Relaxed structures from a DFT study of these cases:
- a Si vacancy with added 2 H near the interface of nitrided SiO2 on 4H-SiC(11-20)
- a Si vacancy near the interface of nitrided SiO2 on 4H-SiC(11-20)

They can include metastable forms and reference structures, such as a clean host or a free molecule. Learned potentials proposed many of the starting structures, and made any amorphous part.

A periodic cell (C68H6N12O60Si106, charge -1, net moment 1 μB), relaxed in r2SCAN:
252
Lattice="10.6618 0 0 0 10.0772 0 0.2082 1.0451 27.3764" pbc="T T T"
Si 2.637 0.174 0.604
C 2.725 2.135 0.564
Si 0.949 2.886 0.641
Si 8.017 0.406 0.733
Si 9.952 5.391 0.688
Si 6.199 7.821 0.716
C 6.304 9.695 0.703
Si 6.269 2.859 0.787
Si 4.589 5.292 0.782
Si 0.937 7.846 0.777
N 7.855 2.157 0.909
N 0.878 4.649 0.854
N 6.214 4.612 0.898
N 4.624 7.044 0.906
N 10.011 7.142 0.899
N 1.006 9.61 0.85
C 0.042 2.133 2.134
C 8.935 4.673 2.126
C 3.62 9.665 2.129
Si 0.077 0.244 2.176
Si 5.377 0.269 2.204
C 5.349 2.152 2.246
Si 3.584 2.751 2.208
Si 8.912 2.783 2.182
C 3.584 4.648 2.221
Si 1.82 5.278 2.209
Si 7.165 5.29 2.203
C 1.876 7.159 2.222
C 7.206 7.177 2.152
Si 3.647 7.758 2.213
Si 8.981 7.805 2.186
C 8.964 9.707 2.159
Si 2.72 0.225 3.717
Si 8.071 0.255 3.742
C 2.695 2.124 3.727
Si 0.919 2.758 3.729
C 0.936 4.651 3.75
Si 9.822 5.29 3.735
Si 6.3 7.806 3.738
C 0.939 9.693 3.741
C 6.287 9.698 3.728
C 8.065 2.158 3.752
Si 6.272 2.774 3.769
C 6.286 4.668 3.76
Si 4.495 5.281 3.769
C 4.518 7.182 3.766
C 9.831 7.191 3.751
Si 0.958 7.8 3.761
Si 0.061 0.246 5.29
Si 5.396 0.247 5.279
C 0.051 2.14 5.276
C 5.382 2.142 5.288
Si 3.601 2.758 5.282
Si 8.939 2.768 5.298
C 3.605 4.648 5.291
C 8.94 4.658 5.276
Si 1.827 5.28 5.293
Si 7.165 5.29 5.298
C 1.842 7.177 5.288
C 7.177 7.185 5.273
Si 3.621 7.804 5.296
Si 8.951 7.807 5.294
C 3.615 9.693 5.264
C 8.946 9.696 5.279
C 2.717 2.14 6.82
C 8.05 2.145 6.831
Si 0.941 2.764 6.825
Si 6.271 2.769 6.832
C 0.942 4.652 6.825
C 6.276 4.658 6.829
Si 4.499 5.284 6.834
Si 9.83 5.288 6.829
C 4.505 7.181 6.826
C 9.836 7.182 6.824
Si 0.951 7.804 6.829
Si 6.28 7.809 6.816
C 0.949 9.693 6.827
C 6.278 9.696 6.81
Si 2.724 10.323 6.822
Si 8.056 10.327 6.829
C 7.167 7.187 8.339
C 5.383 2.144 8.352
C 10.714 2.14 8.359
Si 3.608 2.766 8.371
Si 8.936 2.765 8.382
C 3.609 4.655 8.362
C 8.939 4.655 8.363
Si 1.833 5.285 8.367
Si 7.164 5.294 8.374
C 1.844 7.179 8.351
Si 3.62 7.806 8.37
Si 8.944 7.806 8.368
C 3.614 9.695 8.356
C 8.946 9.695 8.361
Si 5.392 10.328 8.359
Si 10.721 10.323 8.379
C 2.714 2.14 9.906
C 8.047 2.142 9.917
Si 0.938 2.759 9.908
Si 6.264 2.77 9.9
C 0.941 4.648 9.895
C 6.276 4.653 9.899
Si 4.504 5.287 9.907
Si 9.825 5.285 9.912
C 4.509 7.185 9.904
C 9.849 7.18 9.887
Si 0.956 7.803 9.892
Si 6.281 7.823 9.899
C 0.952 9.692 9.919
C 6.281 9.702 9.878
Si 2.73 10.323 9.915
Si 8.057 10.323 9.915
C 7.286 7.116 11.265
C 10.717 2.131 11.441
C 5.376 2.171 11.411
C 3.617 4.656 11.431
Si 1.837 5.274 11.43
C 1.839 7.18 11.406
Si 3.614 7.81 11.443
Si 8.975 7.82 11.448
C 3.614 9.704 11.448
C 8.952 9.701 11.447
Si 5.425 10.324 11.447
Si 8.931 2.747 11.479
Si 3.602 2.771 11.452
C 8.937 4.637 11.452
Si 7.159 5.281 11.454
Si 10.722 10.313 11.48
H 5.473 7.533 12.892
C 6.301 9.817 12.931
C 2.678 2.149 13.034
Si 0.906 2.725 13.01
Si 6.259 2.758 12.989
C 0.939 4.63 12.975
C 6.277 4.676 13.031
Si 4.484 5.285 12.995
Si 9.851 5.287 12.963
C 4.457 7.146 12.993
C 9.897 7.173 12.964
Si 1 7.789 12.975
Si 2.719 10.34 13
Si 8.035 10.282 13.017
C 8.051 2.144 13.051
C 0.961 9.679 13.076
H 6.682 7.667 14.249
N 10.601 2.008 14.329
N 5.228 2.168 14.282
N 3.499 4.623 14.315
N 2.005 7.106 14.251
Si 5.376 10.454 14.328
Si 1.899 5.367 14.408
N 9.027 9.579 14.362
Si 9.017 2.769 14.536
Si 3.654 2.875 14.469
Si 7.262 5.349 14.507
N 7.449 7.071 14.537
Si 3.584 7.835 14.47
Si 9.005 7.819 14.48
C 3.66 9.697 14.477
C 9.029 4.67 14.563
Si 10.607 10.334 14.556
H 3.156 10.064 15.38
O 6.335 10.117 15.59
O 0.966 5.101 15.742
O 9.821 7.123 15.748
H 8.447 2.273 15.81
O 6.455 4.811 15.816
Si 10.037 5.499 15.915
O 4.196 7.325 15.897
O 3.125 2.52 15.997
O 0.459 9.907 16.084
O 4.148 4.673 17.149
Si 5.739 5.013 17.225
Si 6.402 10.008 17.158
Si 3.326 3.309 17.408
O 9.565 5.059 17.41
Si 4.66 7.578 17.416
O 7.792 9.338 17.585
O 5.858 6.537 17.74
O 5.166 9.094 17.652
Si 0.543 9.963 17.709
O 6.42 1.393 17.806
O 0.396 1.429 18.146
O 1.9 3.573 18.1
O 6.389 3.988 18.291
O 1.967 9.422 18.267
O 4.208 2.478 18.505
O 3.452 7.322 18.467
O 10.094 9.138 18.579
Si 5.814 2.546 18.725
Si 0.946 2.653 19.021
Si 9.887 5.016 18.985
Si 8.538 9.279 19.004
O 0.451 6.032 19.324
Si 2.763 8.496 19.332
O 10.323 3.53 19.458
O 7.901 8.021 19.798
O 8.633 5.487 19.912
O 8.27 10.58 19.952
O 3.949 9.313 20.068
O 6.281 2.307 20.243
O 1.815 2.15 20.289
O 1.807 7.898 20.502
Si 0.676 6.782 20.742
Si 8.447 6.862 20.767
Si 7.205 1.193 20.964
O 9.915 7.397 21.236
Si 4.566 9.771 21.479
O 6.154 10.131 21.475
Si 2.357 1.825 21.756
O 3.751 1.03 21.858
O 1.051 5.71 21.907
O 7.479 6.626 22.035
O 8.058 1.957 22.12
O 1.181 0.966 22.482
O 4.305 8.575 22.54
O 2.654 3.159 22.634
O 9.692 4.111 22.643
O 7.013 4.218 22.938
Si 8.334 3.273 23.032
Si 0.189 5.152 23.164
Si 6.851 5.796 23.29
O 5.314 6.303 23.556
Si 4.946 7.879 23.844
O 10.185 6.362 23.976
O 6.398 8.531 24.059
Si 1.03 10.839 24.077
Si 2.322 3.388 24.2
O 1.208 4.539 24.25
O 10.142 10.716 24.446
O 1.919 9.583 24.528
O 8.594 2.787 24.564
O 7.697 5.982 24.67
O 1.655 2.055 24.828
O 8.891 8.259 25.047
O 7.566 10.525 25.011
O 3.608 3.747 25.091
Si 9.103 6.659 25.118
O 4.015 8.219 25.139
Si 8.9 1.335 25.196
Si 7.436 8.936 25.2
Si 2.859 9.171 25.778
Si 4.047 3.997 26.625
O 9.541 6.127 26.582
O 6.911 8.404 26.625
O 3.399 10.492 26.616
O 9.171 1.322 26.782
O 5.6 3.48 26.831
H 0.416 3.622 26.781
O 4.116 5.626 26.845
O 1.892 8.369 26.798
H 5.974 11.087 27.189

A periodic cell (C68H6N12O60Si106), relaxed in r2SCAN:
252
Lattice="10.6618 0 0 0 10.0772 0 0.2082 1.0451 27.3764" pbc="T T T"
Si 2.634 0.169 0.599
C 2.723 2.13 0.564
Si 0.947 2.879 0.637
Si 8.016 0.4 0.728
Si 9.949 5.385 0.682
Si 6.197 7.815 0.716
C 6.302 9.688 0.706
Si 6.266 2.852 0.784
Si 4.587 5.285 0.779
Si 0.935 7.84 0.772
N 7.851 2.15 0.912
N 0.874 4.642 0.855
N 6.211 4.605 0.901
N 4.623 7.037 0.911
N 10.009 7.135 0.904
N 1.004 9.604 0.854
C 0.04 2.126 2.135
C 8.933 4.666 2.127
C 3.617 9.658 2.131
Si 0.074 0.237 2.173
Si 5.374 0.262 2.203
C 5.346 2.145 2.248
Si 3.581 2.743 2.204
Si 8.91 2.776 2.178
C 3.581 4.64 2.222
Si 1.817 5.271 2.205
Si 7.163 5.282 2.201
C 1.872 7.152 2.223
C 7.203 7.17 2.161
Si 3.644 7.752 2.211
Si 8.978 7.798 2.184
C 8.961 9.699 2.16
Si 2.717 0.217 3.713
Si 8.068 0.246 3.737
C 2.692 2.116 3.729
Si 0.916 2.75 3.724
Si 9.82 5.28 3.729
Si 6.295 7.797 3.741
C 0.936 9.684 3.743
C 6.284 9.689 3.734
C 8.062 2.149 3.753
Si 6.27 2.765 3.766
C 0.933 4.643 3.75
C 6.283 4.659 3.763
Si 4.492 5.272 3.764
C 4.515 7.173 3.771
C 9.827 7.182 3.755
Si 0.955 7.792 3.757
Si 0.058 0.237 5.285
Si 5.391 0.237 5.276
C 0.048 2.13 5.277
C 5.379 2.132 5.292
Si 3.597 2.748 5.277
Si 8.937 2.758 5.292
C 3.602 4.638 5.293
C 8.937 4.648 5.277
Si 1.824 5.269 5.287
Si 7.163 5.279 5.295
C 1.838 7.167 5.292
C 7.173 7.174 5.292
Si 3.616 7.795 5.293
Si 8.948 7.798 5.291
C 3.611 9.683 5.267
C 8.943 9.686 5.282
C 2.714 2.13 6.822
C 8.046 2.134 6.831
Si 0.937 2.753 6.819
Si 6.268 2.757 6.827
C 0.939 4.642 6.825
C 6.273 4.648 6.83
Si 4.494 5.272 6.829
Si 9.828 5.275 6.821
C 4.499 7.169 6.833
C 9.832 7.17 6.827
Si 0.948 7.794 6.825
Si 6.269 7.801 6.825
C 0.944 9.682 6.829
C 6.274 9.684 6.819
Si 2.72 10.314 6.817
Si 8.053 10.317 6.823
C 5.378 2.132 8.357
C 10.711 2.128 8.36
Si 3.601 2.754 8.367
Si 8.935 2.751 8.373
C 3.606 4.644 8.363
C 8.937 4.641 8.36
Si 1.828 5.271 8.362
Si 7.164 5.27 8.368
C 1.837 7.167 8.356
C 7.173 7.168 8.374
Si 3.613 7.796 8.368
Si 8.948 7.798 8.363
C 3.608 9.684 8.36
C 8.942 9.683 8.363
Si 5.384 10.318 8.353
Si 10.719 10.313 8.374
C 2.709 2.128 9.909
C 8.043 2.13 9.916
Si 0.932 2.748 9.904
Si 6.262 2.755 9.895
C 0.936 4.637 9.894
C 6.272 4.641 9.892
Si 4.496 5.269 9.903
Si 9.823 5.264 9.902
C 4.507 7.171 9.909
C 9.841 7.163 9.883
Si 0.963 7.796 9.897
Si 6.255 7.825 9.912
C 0.946 9.68 9.922
C 6.275 9.694 9.89
Si 2.722 10.313 9.911
Si 8.059 10.314 9.909
C 7.325 7.085 11.283
C 10.712 2.123 11.442
C 5.372 2.16 11.419
C 3.606 4.64 11.424
C 8.941 4.623 11.447
Si 7.162 5.227 11.446
Si 1.83 5.263 11.428
C 1.848 7.171 11.406
Si 3.617 7.798 11.447
Si 5.386 10.349 11.414
Si 8.93 2.737 11.471
Si 3.585 2.761 11.454
Si 9.022 7.816 11.463
C 3.61 9.695 11.453
C 8.945 9.695 11.451
Si 10.729 10.307 11.484
C 9.936 7.163 12.941
C 6.29 9.856 12.947
C 2.672 2.142 13.04
C 8.032 2.147 13.044
Si 0.898 2.719 13.016
Si 6.248 2.776 12.983
C 0.939 4.622 12.974
C 6.251 4.659 12.993
Si 4.455 5.269 12.99
Si 9.855 5.276 12.963
C 4.448 7.125 12.992
H 5.509 7.369 12.998
Si 1.02 7.79 12.978
Si 2.715 10.336 13.011
Si 8.08 10.325 13.025
H 6.29 8.78 13.112
C 0.963 9.676 13.079
N 7.401 7.109 14.146
N 10.586 2 14.324
N 5.223 2.185 14.28
N 3.478 4.62 14.315
N 2.012 7.112 14.254
N 9.022 9.582 14.339
Si 1.878 5.375 14.417
Si 7.262 5.422 14.407
Si 8.933 7.809 14.4
Si 5.348 10.507 14.393
Si 9.007 2.775 14.542
Si 3.634 2.881 14.481
C 9.012 4.659 14.54
Si 3.597 7.821 14.486
C 3.665 9.692 14.485
Si 10.605 10.325 14.566
H 3.145 10.037 15.389
O 6.351 10.125 15.589
O 0.917 5.15 15.732
O 9.675 7.129 15.725
H 8.424 2.268 15.805
O 6.462 4.987 15.756
Si 9.976 5.515 15.906
O 4.187 7.317 15.912
O 3.135 2.517 16.006
O 0.454 9.896 16.081
O 4.171 4.68 17.104
Si 5.756 5.055 17.186
Si 6.403 10.005 17.168
Si 3.346 3.329 17.415
O 9.532 5.079 17.404
Si 4.646 7.587 17.434
O 5.145 9.11 17.631
O 7.785 9.325 17.588
Si 0.544 9.976 17.713
O 6.422 1.394 17.793
O 5.849 6.558 17.768
O 0.41 1.452 18.113
O 1.916 3.594 18.092
O 6.437 3.99 18.188
O 1.966 9.435 18.265
O 4.238 2.519 18.51
O 3.433 7.329 18.47
O 10.092 9.156 18.576
Si 5.85 2.576 18.7
Si 0.949 2.671 19.007
Si 9.871 5.032 18.981
Si 8.537 9.286 19.011
O 0.436 6.048 19.316
Si 2.752 8.507 19.34
O 10.319 3.543 19.429
O 7.898 8.032 19.805
O 8.619 5.496 19.911
O 8.274 10.599 19.938
O 3.948 9.317 20.062
O 6.333 2.364 20.214
O 1.806 2.161 20.276
O 1.793 7.91 20.504
Si 0.666 6.788 20.741
Si 8.439 6.869 20.773
Si 7.216 1.223 20.952
O 9.907 7.402 21.239
O 6.147 10.171 21.444
Si 4.566 9.791 21.47
Si 2.347 1.836 21.747
O 3.744 1.048 21.839
O 1.045 5.712 21.9
O 7.47 6.632 22.037
O 8.064 1.966 22.121
O 1.177 0.97 22.472
O 4.316 8.599 22.535
O 2.641 3.169 22.626
O 9.692 4.116 22.648
O 7.01 4.223 22.941
Si 8.334 3.28 23.038
Si 0.189 5.159 23.164
Si 6.844 5.8 23.292
O 5.307 6.312 23.553
Si 4.946 7.889 23.838
O 10.183 6.369 23.974
O 6.4 8.536 24.061
Si 1.023 10.843 24.068
Si 2.316 3.392 24.194
O 1.21 4.551 24.252
O 10.135 10.719 24.439
O 1.91 9.587 24.526
O 8.589 2.791 24.57
O 7.692 5.989 24.671
O 1.647 2.06 24.821
O 7.562 10.527 25.026
O 3.605 3.741 25.088
Si 9.101 6.662 25.116
O 4.012 8.224 25.133
O 8.893 8.262 25.057
Si 8.898 1.337 25.195
Si 7.436 8.937 25.204
Si 2.853 9.171 25.769
Si 4.044 3.991 26.619
O 9.538 6.122 26.581
O 6.911 8.397 26.629
O 3.395 10.49 26.616
O 9.175 1.321 26.784
O 5.597 3.472 26.833
H 0.41 3.614 26.78
O 4.112 5.62 26.847
O 1.891 8.367 26.797
H 5.971 11.078 27.191

A periodic cell (C68H6N12O60Si106), relaxed in r2SCAN:
252
Lattice="10.6618 0 0 0 10.0772 0 0.2082 1.0451 27.3764" pbc="T T T"
Si 2.637 0.178 0.598
C 2.726 2.14 0.562
Si 0.95 2.891 0.636
Si 8.017 0.411 0.726
Si 9.952 5.395 0.683
Si 6.199 7.826 0.712
C 6.304 9.7 0.7
Si 6.27 2.865 0.782
Si 4.589 5.297 0.778
Si 0.936 7.851 0.774
N 7.855 2.162 0.909
N 6.213 4.617 0.899
N 0.877 4.654 0.854
N 4.625 7.049 0.907
N 10.01 7.146 0.901
N 1.006 9.614 0.85
C 0.043 2.139 2.133
C 8.935 4.679 2.126
C 3.619 9.67 2.128
Si 0.076 0.25 2.17
Si 5.377 0.275 2.198
C 5.349 2.158 2.245
Si 3.584 2.756 2.202
Si 8.913 2.789 2.177
C 3.584 4.653 2.22
Si 1.82 5.284 2.205
Si 7.165 5.296 2.199
C 1.875 7.165 2.223
C 7.205 7.183 2.155
Si 3.646 7.764 2.209
Si 8.98 7.811 2.182
C 8.963 9.712 2.157
Si 2.72 0.231 3.71
Si 8.07 0.261 3.734
C 2.695 2.131 3.727
Si 0.919 2.764 3.723
C 0.935 4.657 3.75
Si 9.822 5.295 3.729
Si 6.298 7.812 3.733
C 0.939 9.699 3.74
C 6.287 9.704 3.726
C 8.065 2.163 3.752
Si 6.272 2.78 3.763
C 6.286 4.674 3.761
Si 4.495 5.287 3.763
C 4.517 7.188 3.767
C 9.83 7.196 3.752
Si 0.957 7.806 3.756
Si 0.061 0.253 5.283
Si 5.395 0.254 5.268
C 0.051 2.146 5.276
C 5.382 2.149 5.289
Si 3.6 2.765 5.275
Si 8.94 2.775 5.291
C 3.604 4.654 5.292
C 8.939 4.665 5.277
Si 1.826 5.286 5.287
Si 7.165 5.297 5.294
C 1.84 7.184 5.29
C 7.175 7.191 5.277
Si 3.619 7.81 5.29
Si 8.95 7.814 5.288
C 3.615 9.699 5.263
C 8.946 9.702 5.279
C 2.717 2.147 6.82
C 8.049 2.152 6.831
Si 0.941 2.77 6.818
Si 6.272 2.778 6.824
C 0.941 4.659 6.826
C 6.276 4.666 6.832
Si 4.497 5.291 6.828
Si 9.829 5.294 6.822
C 4.502 7.187 6.828
C 9.835 7.189 6.826
Si 0.95 7.811 6.824
Si 6.275 7.817 6.81
C 0.948 9.699 6.826
C 6.278 9.703 6.806
Si 2.723 10.331 6.812
Si 8.057 10.334 6.819
C 7.169 7.193 8.344
Si 5.39 10.34 8.339
C 10.714 2.146 8.36
C 5.383 2.156 8.354
Si 3.606 2.774 8.364
Si 8.938 2.772 8.371
C 3.608 4.663 8.364
C 8.938 4.662 8.365
Si 1.83 5.29 8.363
Si 7.165 5.299 8.37
C 1.839 7.186 8.356
Si 3.617 7.814 8.365
Si 8.945 7.813 8.363
C 3.614 9.703 8.354
C 8.947 9.701 8.361
Si 10.723 10.33 8.371
C 2.713 2.146 9.908
C 8.047 2.15 9.916
Si 0.935 2.766 9.903
Si 6.269 2.781 9.892
C 0.939 4.654 9.898
C 6.276 4.67 9.908
Si 4.499 5.293 9.903
Si 9.823 5.287 9.908
C 4.508 7.192 9.905
C 9.843 7.183 9.892
Si 0.96 7.809 9.894
Si 6.274 7.837 9.892
C 0.955 9.696 9.919
C 6.282 9.715 9.863
Si 2.728 10.329 9.903
Si 8.063 10.332 9.903
C 7.279 7.16 11.281
C 10.715 2.139 11.442
C 5.378 2.183 11.418
C 3.618 4.66 11.434
Si 1.834 5.277 11.43
C 1.841 7.183 11.412
Si 3.618 7.809 11.444
C 3.615 9.707 11.446
C 8.965 9.709 11.441
Si 5.401 10.344 11.389
Si 3.59 2.777 11.452
Si 8.929 2.752 11.47
C 8.931 4.649 11.459
Si 7.151 5.298 11.466
Si 8.984 7.83 11.456
Si 10.736 10.32 11.476
H 5.493 7.495 12.93
C 6.318 9.902 12.897
C 2.677 2.149 13.036
Si 0.904 2.728 13.011
Si 6.258 2.77 12.991
C 0.94 4.631 12.978
C 6.275 4.679 13.041
Si 4.478 5.286 13.001
Si 9.852 5.285 12.97
C 4.462 7.15 13.001
C 9.894 7.172 12.97
Si 1.002 7.788 12.98
Si 2.717 10.343 12.999
Si 8.097 10.28 13.012
C 8.039 2.14 13.054
C 0.964 9.679 13.077
N 10.598 2.005 14.328
N 5.232 2.152 14.281
N 3.499 4.618 14.317
N 2.005 7.102 14.257
Si 1.897 5.361 14.417
N 9.035 9.574 14.365
Si 5.355 10.458 14.363
Si 3.645 2.872 14.476
Si 7.264 5.337 14.526
Si 3.579 7.825 14.481
Si 9.015 7.809 14.495
C 3.658 9.69 14.475
Si 9.02 2.764 14.553
C 9.031 4.665 14.568
N 7.462 7.058 14.558
H 6.642 7.645 14.586
Si 10.622 10.332 14.569
H 3.157 10.058 15.382
O 6.345 10.042 15.567
O 0.969 5.088 15.746
O 9.851 7.121 15.749
H 8.441 2.261 15.818
O 6.437 4.801 15.815
Si 10.044 5.493 15.932
O 4.215 7.324 15.894
O 3.13 2.509 15.997
O 0.47 9.9 16.085
O 4.14 4.663 17.149
Si 5.731 5.002 17.236
Si 6.409 9.992 17.154
Si 3.321 3.297 17.418
O 9.559 5.052 17.414
Si 4.658 7.571 17.428
O 5.167 9.089 17.647
O 7.8 9.332 17.579
O 6.41 1.4 17.738
O 5.858 6.529 17.737
Si 0.549 9.953 17.719
O 0.389 1.419 18.144
O 1.892 3.556 18.094
O 6.388 3.974 18.288
O 1.976 9.419 18.267
O 4.208 2.459 18.499
O 3.442 7.314 18.46
O 10.098 9.117 18.569
Si 5.816 2.525 18.71
Si 0.94 2.64 19.027
Si 9.881 5.006 18.996
Si 8.543 9.26 19.005
O 0.446 6.022 19.323
Si 2.763 8.488 19.34
O 10.316 3.517 19.454
O 7.897 8 19.782
O 8.624 5.474 19.914
O 8.276 10.562 19.945
O 3.961 9.289 20.067
O 6.288 2.268 20.216
O 1.815 2.139 20.286
O 1.799 7.893 20.499
Si 0.67 6.775 20.744
Si 8.439 6.851 20.769
Si 7.212 1.171 20.965
O 9.907 7.392 21.229
Si 4.571 9.757 21.483
O 6.16 10.111 21.475
O 3.757 1.022 21.84
Si 2.362 1.816 21.756
O 1.047 5.702 21.904
O 7.469 6.621 22.034
O 8.058 1.951 22.111
O 1.187 0.956 22.48
O 4.301 8.568 22.546
O 2.66 3.15 22.63
O 9.69 4.105 22.635
O 7.01 4.211 22.931
Si 8.332 3.267 23.027
Si 0.186 5.142 23.162
Si 6.846 5.787 23.291
O 5.31 6.295 23.56
Si 4.944 7.871 23.849
O 10.183 6.353 23.973
O 6.397 8.524 24.061
Si 1.034 10.832 24.076
Si 2.324 3.381 24.196
O 1.206 4.528 24.245
O 10.145 10.711 24.444
O 1.921 9.575 24.528
O 8.593 2.781 24.558
O 7.695 5.973 24.669
O 1.662 2.048 24.826
O 8.891 8.252 25.044
O 7.568 10.52 25.011
O 3.609 3.747 25.088
Si 9.102 6.652 25.114
O 4.018 8.214 25.146
Si 8.902 1.331 25.191
Si 7.438 8.931 25.198
Si 2.861 9.168 25.777
Si 4.048 4.001 26.619
O 9.54 6.125 26.582
O 6.915 8.403 26.627
O 3.399 10.492 26.617
O 9.172 1.326 26.779
O 5.601 3.484 26.83
H 0.414 3.626 26.778
O 4.115 5.63 26.845
O 1.893 8.369 26.802
H 5.974 11.09 27.185
